{"compound": "HfCp(NMe2)3 adsorbed on amorphous Si2N2O with 1.7 NH2, 3.4 OH and 3.4 NH per nm²", "system": "coverage 0.85 per nm², intact", "method": "ωB97M-V//r2SCAN+rVV10", "remark": "not checked against measurements; one small patch, and a learned potential made the glass; the surface is metastable, as it has a lower form", "binding energy to the surface (negative if bound) [eV]": -1.04}
{"compound": "clean (111) facet of Pt", "system": "reaction hexyne → C6H9* + H* (by C-H scission; hexyne = 3-hexyne), 1.07 nm² cell, gas at 10 Pa", "method": "transition-state theory on rev-vdW-DF2//r2SCAN+rVV10", "remark": "this method missed its lab check on sticking probabilities; assumes that the H is carried off; its electronic state is in doubt", "common logarithm of the net per-site reaction rate in s⁻¹ at 150 °C, competition from other reactions ignored": 3.6, "common logarithm of the net per-site reaction rate in s⁻¹ at 250 °C, competition from other reactions ignored": 4.4, "common logarithm of the net per-site reaction rate in s⁻¹ at 350 °C, competition from other reactions ignored": 4.4, "common logarithm of the net per-site reaction rate in s⁻¹ at 450 °C, competition from other reactions ignored": 4.3}
{"compound": "the gas-phase reaction ReO3Me + NH3 → ReO3(NH2) + CH4", "method": "r2SCAN-D4//PBE0-D3(BJ)", "remark": "not checked against measurements; the barrier from the reactants' complex may be much higher", "one-step activation enthalpy at 298 K relative to the separated reactants [kJ mol⁻¹]": 144.0}
{"compound": "polar o-Hf0.5Zr0.5O2 co-doped with cation-site Sc (6.25%) and anion-site F (3.12%)", "system": "stress-free, one quasi-random Hf15Zr15Sc2O62F2 cell, uniform polarization reversal through the tetragonal structure", "method": "r2SCAN+rVV10", "mean anion–cation relative displacement [Å]": 0.567, "Z* of an anion averaged over its travel [e]": -1.89}
{"compound": "electron-induced heterolysis TaO(NH2)3 → TaO(NH2)2⁺ + NH2⁻ in the gas phase", "method": "PBE0-D3(BJ)//ωB97X-D3(BJ)", "remark": "not checked against measurements", "thermochemical threshold at 0 K [eV]": 10.88}
{"compound": "the gas-phase reaction HfCp2Cl2 + SiH3OSiOSiH3 → Hf(SiCl(OSiH3)2)Cp2Cl", "system": "second reactant: a molecular model of a twofold Si, which is a silylene; surface modeled: silica", "method": "PBE0-D3(BJ)//ωB97X-D3(BJ)", "remark": "not checked against measurements", "molar reaction enthalpy Δ_rH at T = 298 K [kJ mol⁻¹]": -124.5}
{"compound": "bond scission of adsorbed CH2CO that gives CH2* and CO* on the Si-terminated (111) surface of CoSi2", "method": "harmonic transition-state theory on optB88-vdW//rev-vdW-DF2", "remark": "the same calculation in rev-vdW-DF2 missed its lab check on barriers", "lg(k_fwd/s⁻¹) at 200 °C": 2.8, "lg(k_fwd/s⁻¹) at 300 °C": 4.8, "lg(k_fwd/s⁻¹) at 400 °C": 6.1, "base-10 logarithm of the per-site reverse rate constant in s⁻¹ at 300 °C and unit coverages": 1.9, "common logarithm of the reaction probability per molecule striking the surface from the gas at 300 °C": -0.2}
{"compound": "BaPd5", "space_group": "P6/mmm", "system": "r2SCAN structure", "method": "PBEsol + Boltzmann transport with a constant mean free path", "remark": "the same calculation in r2SCAN missed its lab check; a component's sign depends on the scattering that is assumed", "initial slope dρ_H/dB of the ordinary Hall resistivity for B ∥ a at 295 K (negative if electron-like) [×10⁻¹⁰ m³/C]": 0.511, "low-field ordinary Hall coefficient R_H at 295 K for B ∥ c [×10⁻¹⁰ m³/C]": 3.48, "low-field ordinary Hall constant at 295 K, averaged over field directions (positive if hole-like) [×10⁻¹⁰ m³/C]": 1.50}
{"compound": "bcc Mo(110) / one sheet of graphene / hcp Ru(0001) junction", "system": "listed from the bottom up, matched at 17:24:18 surface cells, strained by up to 2.6%, each crystal's close-packed rows turned from the last one's by 5° then 29°, taking the sheet's zigzag rows", "method": "PBEsol + Landauer transport", "remark": "the same calculation in r2SCAN missed its lab check on sharp joins of pure metals; an idealized interface; a layer is distorted or partly rebuilt", "ASR (area-specific resistance) [fΩ m²]": 2.70, "mean electron reflection probability for incidence from the lower Mo [%]": 75.6, "mean electron reflection probability for incidence from the upper Ru [%]": 82.4, "Landauer conductance per unit cross-sectional area [×10¹⁵ S/m²]": 0.2925}
{"compound": "gaseous nitrogen (N2)", "system": "N atom (bonded to N; one of 2 alike), isolated molecule", "method": "PBEsol ΔSCF on r2SCAN+rVV10 geometries", "N 1s XPS binding energy on the vacuum scale with single-line experimental calibration [eV]": 409.88, "ΔBE(N 1s) vs. gas-phase NH3 (reference N bonded to 3 H) [eV]": 4.36}
{"compound": "neutral Ar atom interacting with a neutral Te atom in vacuum", "system": "lowest electronic state found, relative to the separate atoms", "method": "scalar-relativistic r2SCAN", "remark": "not checked against measurements", "V(r = 1.2 Å) [eV]": 80.39, "V(r = 1.3 Å) [eV]": 54.80, "V(r = 1.4 Å) [eV]": 37.10, "V(r = 1.5 Å) [eV]": 25.05, "V(r = 1.6 Å) [eV]": 16.93, "V(r = 1.8 Å) [eV]": 7.848}
{"compound": "Ga-Zn-O in the amorphous phase (Ga:Zn at. ratio 5:1)", "system": "Ga atom (bonded to 5 O at 1.89 to 1.95 Å), defect-free, quenched sample 1", "method": "HSE06 on r2SCAN geometries", "remark": "such values missed their lab check; a learned potential made the glass", "NQCC C_Q for Ga-71 [MHz]": 15.9}
{"compound": "gas-phase silylation reaction SiH3N(CH3)2 + SiHCl3 → CH3N(CH3)SiH2SiCl3 + H2", "method": "transition-state theory with Eckart tunneling on CCSD(T)//ωB97X-D3(BJ)", "remark": "not checked against measurements", "base-10 logarithm of the limiting high-pressure rate constant k_∞ in cm³ molecule⁻¹ s⁻¹ at 100 °C": -47.0, "base-10 logarithm of the limiting high-pressure rate constant k_∞ in cm³ molecule⁻¹ s⁻¹ at 200 °C": -40.4, "base-10 logarithm of the limiting high-pressure rate constant k_∞ in cm³ molecule⁻¹ s⁻¹ at 300 °C": -36.0, "base-10 logarithm of the limiting high-pressure rate constant k_∞ in cm³ molecule⁻¹ s⁻¹ at 400 °C": -33.0}
{"compound": "SrPd2Bi2", "space_group": "P21/m", "system": "r2SCAN structure, axes b < a < c", "method": "HSE06 + Boltzmann transport with a constant mean free path", "remark": "not checked against measurements; without dispersion, so weakly bound layers or chains may lie too far apart", "Δρ_⊥/ρ_0 (orbital, averaged over three axes, Bλ = 100 T·nm) [%]": 3.7, "Δρ_⊥/ρ_0 (orbital, averaged over three axes, Bλ = 1000 T·nm) [%]": 73, "relative resistivity change from orbital motion in a longitudinal magnetic field, averaged over three axes at Bℓ = 100 T nm [%]": 1.8, "relative resistivity change from orbital motion in a longitudinal magnetic field, averaged over three axes at Bℓ = 1000 T nm [%]": 25}
{"compound": "Pt2Al3", "space_group": "P-3m1", "system": "jump of one matrix platinum atom into an adjacent vacant platinum site, 2.98 Å jump with fractional vector 0.33, 0.67, -0.33", "method": "LAK + a wind-force scattering model", "remark": "the same calculation in r2SCAN missed its lab check; its sign is often wrong in transition metals", "electron-wind coefficient K = Z*_wind ρ for current along the jump (negative for a push along the electron flow) [micro-ohm cm]": -458}
{"compound": "a-InGaZnO4 model prepared by cooling at 270 K/ps", "system": "O atom (bonded to 1 Ga and 2 Zn; 2.73 Å from the defect) at an O vacancy (charge +2; the missing O was bonded to 2 Ga and 1 Zn; nearest metals Ga at 2.1 Å, Ga at 2.7 Å, Zn at 2.7 Å, Ga at 3.4 Å and Zn at 3.9 Å)", "method": "LAK on r2SCAN geometries", "remark": "such values missed their lab check; a learned potential made the glass", "electric quadrupole coupling constant C_Q of the O-17 nucleus [MHz]": 3.23}
{"compound": "chlorine incorporated in place of oxygen in an amorphous In-Zn-O network (In-to-Zn ratio of 2 to 1)", "system": "mean over sites", "method": "DD-PBE0", "remark": "a learned potential made the glass; not checked against measurements; the sites that gave a value needn't be typical", "ΔE for filling V_O with ½Cl2 (q = 0 → +1, E_F = E_CBM, negative if favorable) [eV]": -1.74}
{"compound": "MoOCl4 adsorbed on W(110), with half a layer of O in threefold hollows (2×1)", "system": "coverage 0.88 per nm², intact", "method": "r2SCAN+rVV10", "remark": "not checked against measurements; partly dissociated, with a bond stretched by over 18%; at best metastable, as a reacted form is lower in r2SCAN+rVV10; a bond of the surface opens", "binding energy to the surface (negative if bound) [eV]": -2.93}
{"compound": "aqueous conversion of [Cu(OH)3(H2O)]⁻ (square planar, doublet) to [Cu(OH)3]⁻ (T-shaped, doublet)", "system": "balanced by liquid water", "method": "PBE0-D3(BJ)/SMD//B3LYP-D4 with no outer waters", "remark": "not checked against measurements", "Gibbs energy change under standard-state conditions at 25 °C [kJ mol⁻¹]": -3.5}
{"compound": "wurtzite aluminium nitride", "space_group": "P63mc", "system": "Ca at the Al position, with the pure elements as reservoirs", "method": "HSE06 hybrid DFT", "remark": "a lower state may be missing; not checked against measurements", "E_form (E_F at midgap) [eV]": 3.14, "equilibrium charge state for a mid-gap Fermi level [e]": -1, "defect formation energy of the +1 charge state for E_F at the valence band edge [eV]": 4.46, "defect formation energy of the 0 charge state for E_F at the valence band edge [eV]": 4.93, "defect formation energy of the -1 charge state for E_F at the valence band edge [eV]": 5.94}
{"compound": "In-Ga-Zn oxide (amorphous, 1:2:1 metal atomic ratio)", "system": "Ga atom (bonded to 4 O at 1.82 to 1.87 Å) (the lower in coupling of 2 such), defect-free, quenched sample 3", "method": "LAK on r2SCAN geometries", "remark": "such values missed their lab check; a learned potential made the glass", "NQCC C_Q for Ga-71 [MHz]": -10.4}
{"compound": "m-HfO2 (011) slab in vacuum (P21/c, 8 cation layers)", "system": "at -3% biaxial strain, bare", "method": "HSE06 on r2SCAN+rVV10 geometries", "remark": "not checked against measurements", "surface energy γ (mean of both faces, relative to the equally strained crystal) [J/m^2]": 1.59, "energy with respect to strain-free monoclinic bulk (P21/c) [meV per cation]": 518.7, "E_rel of the parent bulk at equal strain (ref. unstrained bulk m-phase, P21/c) [meV per cation]": 83.6, "abs(E_vac(top face) − E_vac(bottom face)) [eV]": 0.00}
{"compound": "pentatungsten trisilicide", "space_group": "I4/mcm", "system": "missing Si atom, site of multiplicity 8 and symmetry m.2m", "method": "r2SCAN meta-GGA", "point-defect relaxation volume from a 128-site supercell calculation [Å^3]": -4.6}
{"compound": "clean (111) facet of Cu", "system": "reaction Hf(NMe2)4 → Hf(NMe2)3* + NMe2* (Hf(NMe2)4 = tetrakis(dimethylamido)hafnium) at a full inhibitor layer of 1-hexyne (bound by BuCCH → C6H9* + ½ H2; 6.1 per nm²), less one molecule per cell,, 1.48 nm² cell, gas at 10 Pa", "method": "transition-state theory on rev-vdW-DF2//r2SCAN+rVV10", "remark": "not checked against measurements; a surface atom is drawn up, over an unknown barrier; from a constrained structure, not a true saddle; its electronic state is in doubt; the inhibitors move aside, over an unknown barrier; with estimated vibrations", "common logarithm of the forward reaction rate coefficient (per second, from the adsorbed state) at 250 °C": -31.0}
{"compound": "gaseous Ru(EtCp)2", "system": "name: bis(ethylcyclopentadienyl)ruthenium", "method": "ωB97M-V//ωB97X-D3(BJ)", "cation relaxation energy (E_relaxed − E_neutral geometry) [eV]": -0.20}
{"compound": "glassy ZrF4", "system": "reaction Zr(CH3)* + F* + Al(CH3)3(g) → Zr(CH3)2* + AlF(CH3)2(g) at a top Zr atom (originally bonded to 6 F), 1.39 nm² cell", "method": "ωB97M-V//r2SCAN+rVV10", "remark": "not checked against measurements; one site of one small amorphous model", "reaction energy of the ligand uptake step [eV]": 0.24}
{"compound": "CuBe2", "space_group": "Fd-3m", "method": "r2SCAN meta-GGA", "remark": "not checked against measurements", "EPC constant λ": 0.171, "λ_tr": 0.186, "logarithmic average phonon frequency ω_log [meV]": 38.7}
{"compound": "In-Ga-Zn oxide (amorphous, 3:2:1 metal atomic ratio)", "system": "Ga atom (neighbours O at 1.80, 1.89 and 1.90 Å; nearest metal Zn at 2.66 Å; 1.83 Å from the defect) with the most spin in its sphere at an O vacancy holding one H (charge 0; as H on metal; the missing O was bonded to 1 Ga and 3 Zn; nearest metals Zn at 1.7 Å, Ga at 1.8 Å, Zn at 2.0 Å, In at 3.2 Å and Ga at 3.5 Å)", "method": "LAK on r2SCAN geometries", "remark": "not checked against measurements; a learned potential made the glass; the isotropic part lacks core polarization; this form is never the stable one in HSE06", "a_iso for ⁶⁹Ga [MHz]": 1687, "principal ⁶⁹Ga hyperfine coupling constant of smallest magnitude [MHz]": 1607, "⁶⁹Ga hyperfine principal value (intermediate in magnitude) [MHz]": 1611, "⁶⁹Ga HFC tensor principal value of greatest magnitude [MHz]": 1843}
{"compound": "aqueous cleavage of the Si-N bond of Si(NH2)2-NH in the ring Si(NH2)2NH(SiH2NH) (a cluster model of silicon nitride) by water", "system": "3 further explicit waters, in pure water, associative path", "method": "ωB97M-V/SMD//B3LYP-D4", "remark": "this method missed its lab check", "electronic energy change from the isolated reactants to the product complex [kJ mol⁻¹]": -173.6}
{"compound": "corundum (aluminium oxide)", "system": "Be at the Al position, charge -1, Be relaxed off the site, no free-carrier scattering, 1e20 defects/cm³, averaged over directions", "method": "r2SCAN + T-matrix and Boltzmann transport", "remark": "this method missed its lab check on dopants that give free carriers; the defect's scattering is probably a little low", "κ_L at 200 K [W/m-K]": 62.6, "κ_L at 400 K [W/m-K]": 24.5, "κ_L at 600 K [W/m-K]": 16.0}
{"compound": "reaction of an adsorbed hydrogen atom with IrH* to yield H2* and an adsorbed iridium atom on the Si-terminated IrSi(011) facet (unit cell with b < a < c)", "method": "RPBE//rev-vdW-DF2", "remark": "a stray imaginary mode, so a lower structure may lie near; a lower minimum lies just before the saddle; no saddle was found on the path; the top lies below the separated reactants or products", "barrier along the proposed path, relative to the separately adsorbed reactants [eV]": 0.70}
{"compound": "amorphous In-Ga-Zn oxide (In:Ga:Zn = 1:1:2)", "system": "O atom (neighbours Ga at 1.89 Å (which has 4 O), Zn at 1.99 Å (4 O), In at 2.07 Å (5 O), Zn at 2.29 Å (5 O)), defect-free, quenched sample 1, 1 eV broadening, energy scale calibrated to ZnO's measured peak", "method": "LAK with a full core hole on r2SCAN geometries", "remark": "such values missed their lab check; a learned potential made the glass", "rising-edge energy at 0.25 Mb in the O K-edge absorption spectrum [eV]": 531.86, "absorption-weighted mean photon energy ⟨E⟩ at the O K edge from 528 to 548 eV [eV]": 538.53, "O K-edge XAS peak position (1st of 4 peaks) [eV]": 533.5, "E_peak (O K-edge XAS, 2nd of 4 peaks) [eV]": 535.4, "O K-edge absorption peak energy (3rd of 4 peaks) [eV]": 537.1, "O K-edge XANES peak energy (peak 4 of 4) [eV]": 544.7}